- Pd₇Sb (space group No. 225): GFN1-xTB (tight binding) Hill-averaged shear modulus G_H 19.61 GPa, Young's modulus E in the Hill approximation 56.51 GPa, single-crystal elastic constant C11 169.2 GPa, single-crystal elastic constant C12 154.8 GPa, single-crystal elastic constant C44 37.34 GPa, polycrystalline Poisson's ratio ν (Hill average) 0.441
- YInBr₆ (space group No. 5): rVV10 Hill-averaged shear modulus G_H 7.15 GPa, Young's modulus E in the Hill approximation 18.44 GPa, highest zone-center phonon frequency of the computed cell 203.5 cm^-1, enthalpy of mixing ΔH_mix from the C2/m end members InBr₃ and YBr₃ 11.46 meV atom⁻¹, polycrystalline Poisson's ratio ν (Hill average) 0.289
- TaNbAsSb (space group No. 25): PET-OMAD-S (machine-learned potential) Hill-averaged shear modulus G_H 72.79 GPa, Young's modulus E in the Hill approximation 188.6 GPa, polycrystalline Poisson's ratio ν (Hill average) 0.295, polycrystalline longitudinal sound velocity 4.933 km/s, polycrystalline shear wave velocity 2.659 km/s, Debye temperature from elastic wave velocities 331.4 K
- Ir₂As₂TeSe (space group No. 4): PET-OMat-S (machine-learned potential) Hill-averaged shear modulus G_H 88.43 GPa, Young's modulus E in the Hill approximation 219.5 GPa, highest zone-center phonon frequency of the computed cell 257.4 cm^-1, enthalpy of mixing ΔH_mix from the P213 end members IrAsTe and IrAsSe 22.27 meV atom⁻¹, polycrystalline Poisson's ratio ν (Hill average) 0.241, polycrystalline longitudinal sound velocity 4.934 km/s
- LaYCdZn (space group No. 99): MACE-MPA-0 (machine-learned potential) Hill-averaged shear modulus G_H 22.46 GPa, Young's modulus E in the Hill approximation 58.09 GPa, single-crystal elastic constant C11 64.07 GPa, single-crystal elastic constant C12 35.23 GPa, single-crystal elastic constant C13 40.41 GPa, single-crystal elastic constant C33 61.87 GPa
- SrOCl (space group No. 12): rVV10 Hill-averaged shear modulus G_H 19.04 GPa, Young's modulus E in the Hill approximation 49.70 GPa, polycrystalline Poisson's ratio ν (Hill average) 0.305
- Al₂CO (space group No. 166): PET-OMat-S (machine-learned potential) Hill-averaged shear modulus G_H 118.8 GPa, Young's modulus E in the Hill approximation 293.1 GPa, single-crystal elastic constant C11 354.9 GPa, single-crystal elastic constant C12 106.6 GPa, single-crystal elastic constant C13 84.80 GPa, single-crystal elastic constant C33 385.7 GPa
- Ni₂Cu₃Al₃ (space group No. 189): SevenNet-l3i5 (machine-learned potential) Hill-averaged shear modulus G_H 46.24 GPa, Young's modulus E in the Hill approximation 125.2 GPa, single-crystal elastic constant C11 211.9 GPa, single-crystal elastic constant C12 133.6 GPa, single-crystal elastic constant C13 111.5 GPa, single-crystal elastic constant C33 170.2 GPa
- MoW3Se12 (space group R-3): PET-OMAD-S (machine-learned potential) Hill-averaged shear modulus G_H 43.74 GPa, Young's modulus E in the Hill approximation 110.2 GPa, highest zone-center phonon frequency of the computed cell 265.2 cm^-1, enthalpy of mixing ΔH_mix from the Im-3 end members WSe₃ and MoSe₃ 0.299 meV atom⁻¹, polycrystalline Poisson's ratio ν (Hill average) 0.260, polycrystalline longitudinal sound velocity 4.209 km/s
- HfTiCSi (space group No. 31): PET-MAD-S 1.6 (machine-learned potential) (remark: doubtful: it relaxed to a cell whose proportions differ from the given one's by over 8%) Hill-averaged shear modulus G_H 88.37 GPa, Young's modulus E in the Hill approximation 215.4 GPa, polycrystalline Poisson's ratio ν (Hill average) 0.219, polycrystalline longitudinal sound velocity 5.730 km/s, polycrystalline shear wave velocity 3.437 km/s, Debye temperature from elastic wave velocities 461.2 K
- Hg₈S₃Se₅ (space group No. 160): DFT (PBEsol) Hill-averaged shear modulus G_H 14.69 GPa, Young's modulus E in the Hill approximation 40.42 GPa, single-crystal elastic constant C11 79.11 GPa, single-crystal elastic constant C12 43.68 GPa, single-crystal elastic constant C13 39.16 GPa, single-crystal elastic constant C33 85.99 GPa
- TiZr₂MoN₄ (space group No. 156): DFT (r2SCAN) (remark: doubtful) Hill-averaged shear modulus G_H 150.5 GPa, Young's modulus E in the Hill approximation 379.4 GPa, single-crystal elastic constant C11 447.5 GPa, single-crystal elastic constant C12 119.4 GPa, single-crystal elastic constant C13 165.8 GPa, single-crystal elastic constant C33 621.9 GPa